First-principles data

NaInSe$_{2}$ (No. 166) / r²SCAN / acceptor ionisation energy in the hydrogen-like model: 82.27 meV / effective acceptor Bohr radius a$_{A}$: 5.7 Å / hydrogenic donor ionization energy E$_{D}$: 26.55 meV / hydrogenic donor radius: 17.3 Å / static dielectric constant for point-charge screening: 15.7
molybdenum(IV) selenide (MoSe$_{2}$) (No. 157) / r²SCAN+rVV10 / acceptor ionisation energy in the hydrogen-like model: 64.6 meV / effective acceptor Bohr radius a$_{A}$: 5.6 Å / hydrogenic donor ionization energy E$_{D}$: 62.0 meV / hydrogenic donor radius: 5.6 Å / static dielectric constant for point-charge screening: 20.5
Cd15ZnSe16S16 (P1) / r²SCAN / acceptor ionisation energy in the hydrogen-like model: 46.6 meV / effective acceptor Bohr radius a$_{A}$: 10.2 Å / hydrogenic donor ionization energy E$_{D}$: 39.1 meV / hydrogenic donor radius: 12.5 Å / static dielectric constant for point-charge screening: 14.8
ordered Ge$_{0.5}$Si$_{0.5}$S$_{2}$ (No. 82) / r²SCAN / acceptor ionisation energy in the hydrogen-like model: 365.2 meV / effective acceptor Bohr radius a$_{A}$: 2.7 Å / hydrogenic donor ionization energy E$_{D}$: 294.5 meV / hydrogenic donor radius: 3.3 Å / static dielectric constant for point-charge screening: 7.6
Tl$_{8}$TiO$_{6}$ (No. 148) / r²SCAN+rVV10 / acceptor ionisation energy in the hydrogen-like model: 7.6 meV / effective acceptor Bohr radius a$_{A}$: 22.3 Å / hydrogenic donor ionization energy E$_{D}$: 8.8 meV / hydrogenic donor radius: 19.0 Å / static dielectric constant for point-charge screening: 42.9